Q: What does r2SCAN+rVV10 give for the removal of one surface atom as SiBr(g) on partially Br-substituted Si(100)-(2×1):H (one H per dimer atom, 0.8 H nm⁻² exchanged for Br) (1.18 nm² cell) (remark: not checked against measurements; an upper bound)?
A: The E_removal (easiest site found, any ligands from the surface) is 6.33 eV.

Task: estimate the r2SCAN on r2SCAN+rVV10 geometries result for a C atom (bonded to H and 2 C, and to Mo of the surface; C-C 1.43 to 1.45 Å, C-surface Mo 2.20 Å; one of 2 alike) of intact adsorbed pyridine on clean (110) surface of molybdenum (coverage 0.89 per nm²).
Answer: Bader charge on C in the ground state -0.14 e, Bader charge of C with the core hole (hole charge included) -1.28 e and ΔN_Bader of the adsorbate (core-hole state minus ground state, overestimates charge transfer) 0.85

Task: estimate the harmonic transition-state theory on rev-vdW-DF2 result for Rh(CH₂CHCH₂)₂(CH₂CHCH) dissociation into Rh(CH₂CHCH₂)₂ and CH₂CHCH on the Si-terminated (011) surface of MnP-type RhSi (lattice axes b < a < c) (remark: this method missed its lab check on barriers; the saddle has no imaginary mode on a rigid slab; the barrier may be too low, as DFT didn't follow the whole path).
Answer: log10 kf(200 °C) in s⁻¹ 5.5, log10 kf(300 °C) in s⁻¹ 6.9, log10 kf(400 °C) in s⁻¹ 7.9 and log10 of the reverse rate coefficient in s⁻¹ per surface site at 300 °C, for unit coverages of the reacting species 0.2

Task: estimate the PBEsol result for pseudomorphic Re on Ir(110) (remark: the same calculation in r2SCAN+rVV10 missed its lab check on wetting).
Answer: energy change per atom on transferring metal from its unstrained bulk to monolayer 1 (negative when it wets) 0.07 eV, differential formation energy per atom of monolayer 2 (reference: unstrained bulk metal) 0.13 eV, differential formation energy per atom of monolayer 3 (reference: unstrained bulk metal) -0.15 eV, areal energy cost of depositing the first monolayer from the bulk metal (negative if favorable) 0.11 J/m², −E_ads per atom for the first monolayer, relative to free atoms (positive = bound) 8.72 eV and energy of the substrate-capped first monolayer relative to the uncapped overlayer, per film atom -0.60 eV